According to r²SCAN, C15 NbCo2 [Fd-3m] has a spin moment of Nb of 0.29 μB and a spin moment of Co of 1.60 μB.

At the revPBE level, C14 Mn2Nb shows a spin moment of Nb of 0.04 μB and a spin moment of Mn of 1.09 μB.

At the r²SCAN level, Cr3Si-type AlNb3 shows a spin moment of Nb of 0.00 μB.

According to LDA, NbCo3 [P63mc] has a spin moment of Nb of 0.10 μB and a spin moment of Co of 1.10 μB.